Simulation summary

crystal; system; theory; remark; ⁶⁷Zn NQCC (C_Q) [MHz]
amorphous In-Zn oxide (In:Zn = 1:5); "Zn atom (bonded to 4 O; 3.45 Å from the defect) at an O vacancy holding two H (charge +2; as one H on metal and a hydroxyl; the missing O was bonded to 2 In and 2 Zn; nearest metals Zn at 1.9 Å, Zn at 1.9 Å, In at 2.6 Å, In at 2.9 Å and Zn at 3.3 Å)"; HSE06 on r²SCAN geometries; "such values missed their lab check; a learned potential made the glass; the sign means little, as η is near 1"; 22.6